ordered Mg0.75Cd0.25Te (P-43m), Cd-site Sc (ScCd), alloy with ordered site occupancies by HSE06 (remark: a further charge may be stable; this method missed its lab check) -> max. stable charge state q 1 e, lowest stable charge state 0.00 e
gaseous SnCl2(NEt2), name: dichloro(diethylamido)tin by G0W0@ωB97X-D3(BJ)//ωB97X-D3(BJ) (remark: not checked against measurements) -> binding energy of occupied level 19 counted down from the HOMO, degenerate levels counted once 16.9 eV, binding energy of occupied level 20 counted down from the HOMO, degenerate levels counted once 17.4 eV, binding energy of occupied level 21 counted down from the HOMO, degenerate levels counted once 19.9 eV, binding energy of occupied level 22 counted down from the HOMO, degenerate levels counted once 20.3 eV, binding energy of occupied level 23 counted down from the HOMO, degenerate levels counted once 21.5 eV, binding energy of occupied level 24 counted down from the HOMO, degenerate levels counted once 23.5 eV
gaseous C12H24B2O4 (SMILES CC1(C)OB(B2OC(C)(C)C(C)(C)O2)OC1(C)C), derived from the crystal (space group P21/c, 2 formula units per primitive cell), ordered approximation to a disordered crystal by rev-vdW-DF2 -> magnitude of the molecular dipole 0.00 D, average B-O bond distance 1.381 Å, mean B-B bond length 1.700 Å
a-Ga-Zn-O (cation ratio Ga:Zn = 1:2), O atom (bonded to 2 Ga and 1 Zn at 1.86 to 1.96 Å) (the higher in coupling of 2 such), no defects, quench #5 by r2SCAN with semicore states (remark: such values missed their lab check; a learned potential made the glass; the sign means little, as η is near 1) -> ¹⁷O quadrupolar coupling constant C_Q 5.30 MHz
tungsten (Im-3m), substitutional Be (BeW) by r2SCAN -> QTAIM atomic charge q(Be) 1.03 e, local magnetic moment on Be 0 Bohr magnetons, V_rel -4.4 Å^3, d_min(Be-W) 2.74 Å
the reaction Co(CH2CHCH2)(CO)3* → Co(CH2CHCH2)(CO)2* + CO* on Co(0001) by r2SCAN+rVV10//rev-vdW-DF2 (remark: this method puts whole depositions too far uphill; a ligand is bound by another atom than usual; its magnetic state may differ from rev-vdW-DF2's) -> ΔrE for separately adsorbed species -0.36 eV
an O vacancy with added 2 H near the interface of Al2O3 on GaN(0001), 4.8 Å into the amorphous Al2O3 from interface 1, the Ga face, (0001), of GaN against Al2O3 by r2SCAN (remark: one site in one model; a lower state of another sort isn't counted; a lower structure may be missing; the passivant doesn't stay bonded at the defect; a nearby site is lower; includes a wider rearrangement of the stack; not checked against measurements) -> binding energy (positive if bound) relative to 2 separate atoms of interstitial H 5.1 Å into the amorphous Al2O3 (Fermi level at the VBM of GaN) -2.51 eV
bond scission in RuH2(PF3)4* to give RuH2(PF3)3* and PF3* on Al-terminated RuAl(100) with a pre-existing H adlayer of 13.6 atoms per nm², periodic surface cell of 1.61 square nanometres by r2SCAN+rVV10//rev-vdW-DF2 (remark: the same calculation in rev-vdW-DF2 missed its lab check on clean surfaces' barriers; any barrier to entering the layer is left out; only an estimate, as no saddle converged) -> TS energy vs. gas-phase reactant -0.76 eV